| Crystal | Symmetry | Case | Theory | Remark | Result | experiment |
|---|---|---|---|---|---|---|
| Li4Zn4As3P | P-43m | C substituting for P, 1 in 4 | DFT (PBE) | - | energy of substitution 3.4 eV | - |
| WTi3C4 | R-3m | - | DFT (PBE) | - | DOS near E_F (about ±0.4 eV) 0.277 states/eV per atom | - |
| SnPtSSe3 | Pm | - | PBE+D3(BJ) | - | bulk modulus K 48 GPa | - |
| Al3PAs2 | P3m1 | neutral P vacancy, under +1.2% of biaxial strain in the (0001) plane ({111} on the underlying cubic axes), 24-atom cell | DFT (PBEsol) | - | mean outward relaxation of the nearest neighbours around the defect -0.148 angstrom; largest host-atom relaxation distance 0.527 angstrom | - |
| Mg2HgZn2Te5(11-20) slab | R3m | 6.8-Å-thick slab | PBEsol+D3(BJ) | - | electron affinity χ 3.3 eV | - |
| geikielite (magnesium titanate) | - | Sb_Mg defect, substituted fraction x = 1/8 | DFT (PBE) | - | total spin moment per cell 1 μ_B; largest atomic spin magnetic moment 0.127 μ_B | - |
| ordered HgS0.5Te0.5 | P3m1 | Ag_Hg defect (next to 1 S and 3 Te), substituted fraction x = 1/18 | DFT (PBEsol) | - | lattice parameter a 4.345 angstrom; lattice constant c 7.248 angstrom; doped-site bond distance d_avg, averaged over the 4 nearest neighbours 2.632 angstrom; lattice volume change on a per-atom basis -1.143 % | - |
| α-lithium iodate(10-10) slab | - | 14.0-Å-thick slab | DFT (PBEsol) | - | ionization energy 6.5 eV | - |
| calcite CaCO3 | R-3c | neutral Li interstitial, 40-atom cell | WC | - | calculated widest band gap in the vicinity of the Fermi level 2.688 eV; calculated HOMO-LUMO energy gap ΔE_HL 1.233 eV | - |
| CsCl-type LiAg | Pm-3m | (110) surface, 4.4 Å film | LDA (VWN) | doubtful | DOS near E_F (about ±0.2 eV) 0.328 states/eV per atom | - |
| TiWAl6 | P4/mmm | Nb_Ti defect, substituted fraction x = 1/4 | DFT (PBE) | - | energy of substitution 0.0 eV | - |
| TaW3Se8 | Pmm2 | neutral V_Se defect (site 4 of 4), pure-element reservoirs, 24-atom supercell | SevenNet-0 (machine-learned potential) | doubtful: it includes the strain energy of another functional's geometry | defect formation energy 2.8 eV | - |
| rock-salt lanthanum arsenide | - | Sr_La defect, substituted fraction x = 1/27 | revPBE | doubtful: it includes the strain energy of another functional's geometry | energy of substitution 1.2 eV | - |
| gallium(II) sulfide | P63mc | neutral V_Ga defect (site 2 of 4), cell size N_atoms = 48 | r²SCAN+D3(BJ) | doubtful: the moment doesn't fit the electron count, so bands are partly filled on this k-mesh | total spin moment per cell 0.625 μ_B; largest atomic spin magnetic moment 0.036 μ_B | - |
| LiBGeO4(100) slab | I-4 | 9.1-Å-thick slab | DFT-LDA | - | ionization energy 7.5 eV | - |
| ZrMoN2 | P-6m2 | - | DFT (PBE) | - | DOS near E_F (about ±0.2 eV) 0.509 states/eV per atom; average Fermi velocity 2.700 10⁵ m/s | - |
| TaWMoP3 | P3m1 | neutral Ta-on-Mo antisite, 24-atom cell | DFT (PBEsol) | - | mean outward relaxation of the nearest neighbours around the defect 0.024 angstrom; largest host-atom relaxation distance 0.025 angstrom | - |
| Hf2Zr3NbN6 | P2/m | S_N defect (next to 1 Hf, 1 Nb and 4 Zr), substituted fraction x = 1/12 | DFT (PBEsol) | - | DOS near E_F (about ±0.4 eV) 0.327 states/eV per atom | - |
| Ni2CdO4 | I41/a | - | PBEsol+U | - | net spin moment 0.3 μ_B/atom | - |
| TaZrTi2Si4 | Pm | - | DFT (PBEsol) | - | lattice parameter a 5.060 angstrom; b 3.687 angstrom; lattice constant c 6.548 angstrom; crystal density 6.528 g cm⁻³; average nearest-neighbour interatomic distance 2.500 angstrom; Ta–neighbour distance averaged over the 7 closest atoms 2.688 angstrom | - |
| gallium antimonide-I(110) slab | - | 10.8-Å-thick slab | DFT (PBEsol) | - | electron affinity χ 4.1 eV | electron affinity 4.06 eV (single crystal, (110) face, photoelectric threshold minus gap) |
| HfSe(11-20) slab | P-6m2 | 5.2-Å-thick slab | DFT (PBEsol) | - | WF 3.7 eV | - |
| In2PSb | R3m | (11-20) surface, 8.8 Å film | DFT (PBEsol) | - | ionization energy 4.9 eV | - |
| MgZnSe2 | - | (11-20) film, about 8 Å thick ({110} on the underlying cubic axes) | DFT (PBEsol) | - | electron affinity χ 3.7 eV | - |
| PtAuSn8 | C2 | neutral Pt-on-Sn antisite (site 2 of 2), 30-atom cell | r2SCAN meta-GGA | - | mean outward relaxation of the nearest neighbours around the defect -0.102 angstrom; largest host-atom relaxation distance 0.933 angstrom | - |
| copper(I) sulfide | P43212 | P_S defect, dopant: P, 25% | WC | - | calculated HOMO-LUMO energy gap ΔE_HL 0.000 eV | - |
| SnGe | F-43m | (110) surface, 8.8 Å film, hydrogen-capped | DFT (PBE) | - | distance between the slab's top and bottom atomic planes, not counting H 6.485 angstrom; minimum pair distance r_min (H atoms omitted) 2.661 angstrom | - |
| K3NaTe2O6 | P-3 | - | DFT (PBEsol) | - | stiffness matrix element C33 57.47 GPa; stiffness matrix element C44 13.52 GPa; highest Γ-point phonon frequency of the simulation cell 739.2 cm-1; E_mix (ref. K2TeO3 and Na2TeO3, both P-3) 6.937 meV atom⁻¹; VRH Poisson's ratio 0.245; polycrystalline longitudinal sound velocity 3.646 km/s | - |
| TaNbN(100) slab | P4/nmm | 7.9-Å-thick slab | DFT (PBE) | - | average nearest-neighbour interatomic distance 2.133 angstrom; film thickness measured between the outermost atomic centers 6.579 angstrom; smallest interatomic separation 2.006 angstrom | - |
| ordered CrBr1.5Cl1.5 | - | 2D slab | DFT (PBEsol) | - | largest atomic spin magnetic moment 2.659 μ_B | - |
| rock-salt sodium chloride | - | - | MS2 | - | calculated direct band gap 5.704 eV | band gap 8.7 eV (single crystal, direct) |
| Li2AuAgCd4 | R3m | neutral Li_Ag defect, pure-element reservoirs, 32-atom supercell | DFT (PBE) | - | defect formation energy -0.7 eV | - |